Calculations on scission of surface-bound CHC into surface-bound CH and a carbon adatom on Rh(111) with RPBE//rev-vdW-DF2 yield an energy barrier for the surface reaction from the adsorbed initial state of 0.87 eV.

Calculations on the reaction O-H* + HfCpCl3 → O-HfCl3* + CpH (HfCpCl3 = trichloro(cyclopentadienyl)hafnium) on Cu₂O(100) with 5.6 bridging OH/nm² (model of native copper oxide) (supercell area of 1.43 nm²) with HSE06-D3(BJ)//r2SCAN+rVV10 (remark: r2SCAN+rVV10 missed its lab check on barriers) yield an ETS relative to the separated reactants of -0.44 eV.

Calculations on gaseous NiCl2⁻ (anion of: nickel dichloride) with ωB97M-V//ωB97X-D3(BJ) yield a GS spin multiplicity of 2.

Calculations on Sn on Hf's site next to interstitial O in monoclinic HfO2 [P21/c] (charge 0, at a 3-fold site of O, C1 symmetry) with PBEsol at r2SCAN's lattice yield a bond length r(O–O) in the defect center of 1.478 Å.

Calculations on the reaction [C2F3O2]* + Hf(NMe2)4 → NMe2* + [C2F3O2]Hf(NMe2)3 (Hf(NMe2)4 = tetrakis(dimethylamido)hafnium) at a full inhibitor layer of CF3COOH (bound by CF3COOH + OH* → C2O2F3* + H2O; 3.4 per nm²) on amorphous SiO₂ with 4.1 OH/nm² (supercell area of 1.45 nm²) with rev-vdW-DF2//r2SCAN+rVV10 (remark: not checked against measurements; one patch of a glass that a learned potential made; the separated products may be too high; the slab has a lower form) yield a reaction energy including product desorption, relative to the separated reactants of -1.14 eV.

With PBEsol ΔSCF on r2SCAN+rVV10 geometries, we obtain for an N atom (bonded to 3 H, and to Si of the surface) of intact adsorbed NH3 on clean (010)-oriented NiSi surface (Pnma convention, b shorter than a and c) (areal coverage of 0.89 per square nanometer) (remark: its lab check passed, but had no case like this; the thin slab distorts; the surface is metastable, as it has a lower form) a binding energy of the N 1s photoemission line (zero at the Fermi level, calibrated using one measured line) of 401.09 eV.

With ωB97M-V//ωB97X-D3(BJ), we obtain for O atom elimination from GeOF₂ upon gas-phase electron capture to leave the GeF₂⁻ anion (remark: not checked against measurements) a thermochemical threshold at 0 K of 2.02 eV.

Calculations on monoclinic (P21/c) HfO2 with Y on 12.5% of the cation sites, Si on 6.25% of the cation sites and compensating vacancies on 3.12% of the O sites (stress-free, one quasi-random Hf26Y4Si2O62 cell) with r2SCAN+rVV10 yield a mean Bader net atomic charge on yttrium of 2.25 e, a mean Bader net atomic charge on hafnium of 2.71 e, a mean Bader net atomic charge on silicon of 3.30 e and a mean Bader net atomic charge on oxygen of -1.39 e.

With r2SCAN molecular dynamics, we obtain for the recoil ejection of Al from the surface of clean Al(100) (kick along the outward normal to the Al atom, which has 8 Al-Al bonds to the surface and is outermost, 1.27 nm² cell at 0 K) (remark: this method missed its lab check on differences between elements' cohesive energies) a recoil energy threshold of 4.33 eV and a ratio of the threshold recoil energy Tth to the fixed-atom removal energy E_rem of 1.03.

With a collision-limit estimate on PBE0-D3(BJ), we obtain for the gas-phase reaction BMeF2 → BF2 + Me (remark: not checked against measurements) a maximum possible log10 k∞ at 200 °C, k∞ in s⁻¹ of -31.4, a maximum possible log10 k∞ at 300 °C, k∞ in s⁻¹ of -22.8 and a maximum possible log10 k∞ at 400 °C, k∞ in s⁻¹ of -16.7.

Calculations on AlMe3 adsorbed on Si(100)-(2×1), with one OH and one H on each dimer, and every OH on the same side of the row (molecular adsorbate, areal density 0.85 nm⁻²) with RPA@PBEsol//r2SCAN+rVV10 (remark: not checked against measurements; counts from the monomer, though the vapour can be largely dimers; at best metastable, as a reacted form is lower in r2SCAN+rVV10) yield an adsorption energy (negative if bound) of -1.09 eV.

Calculations on the gas-phase abstraction RuCl4 + SiH3 → RuCl3 + SiH3Cl with transition-state theory with Eckart tunneling on ωB97M-V//ωB97X-D3(BJ) (remark: not checked against measurements; in ωB97M-V at 300 °C it's limited by collisions, so only an upper bound; a ground state's spin is unsure; needs a change of spin, so may be far slower; overstated, as the saddle lies below the reactants) yield a log10 of the reaction probability per collision (100 °C, quartet path, high-pressure limit) of 0.0, a log10 of the reaction probability per collision (200 °C, quartet path, high-pressure limit) of 0.0, a log10 of the reaction probability per collision (300 °C, quartet path, high-pressure limit) of 0.0 and a log10 of the reaction probability per collision (400 °C, quartet path, high-pressure limit) of 0.0.

Calculations on an unsupported 1.84-nm-thick nanosheet with (111) faces, made of CoSi₂ (cobalt disilicide) [Fm3̄m] (18 atomic planes, both sides ending in Si 0.77 Å above the adjacent Co plane as cut, ordered O overlayer adsorbed on the upper side at 8.2 atoms nm⁻², current in the [101̄] direction at 300 K) with r2SCAN (remark: not checked against measurements) yield a Sharvin conductance per width GSh/W at a Fermi-level offset of -0.2 eV of 17.8 G₀/nm, a Sharvin conductance per width GSh/W at a Fermi-level offset of -0.1 eV of 17.0 G₀/nm, a Sharvin conductance per width GSh/W at a Fermi-level offset of +0.1 eV of 16.6 G₀/nm and a Sharvin conductance per width GSh/W at a Fermi-level offset of +0.2 eV of 15.3 G₀/nm.

Calculations on gaseous ReI2⁺ (quintet, cation of: rhenium diiodide) with ωB97X-D3(BJ) yield a harmonic frequency 1 of 3 (lowest to highest) of 48 cm^-1, a harmonic frequency 2 of 3 (lowest to highest) of 246 cm^-1 and a harmonic frequency 3 of 3 (lowest to highest) of 277 cm^-1.

Calculations on the ligand transfer F* + Hhfac → hfac* + HF, which hands hfac to a top Ga atom (originally bonded to 3 F and 2 O) on fluorinated β-Ga₂O₃(010) with 11.6 F/nm² (cell area 1.37 nm²) with ωB97M-V//r2SCAN+rVV10 (remark: not checked against measurements; the surface is metastable, as it has a lower form) yield an energy of adsorption before the reaction step (negative if bound) of -1.43 eV, a reaction energy at infinite separation of both reactants and products of -0.56 eV, a ΔE_rxn (separated reactants → adsorbed products, before desorption) of -1.35 eV, a desorption energy of the product molecule of 0.79 eV and a reaction energy with the surface in its lowest-energy configuration found, separated reactants to separated products of -0.74 eV.

With HISS, we obtain for interstitial F in amorphous In-Ga-Zn oxide (In:Ga:Zn = 3:1:2) (at a site where it rests at charge -1 as a fluoride ion, with F bonded to Zn at 1.94 Å, In at 2.18 Å, Fermi level at the conduction band minimum, against ½F2) (remark: a learned potential made the glass; not checked against measurements; one site in one model) an energy of formation for charge state -1 of -3.59 eV.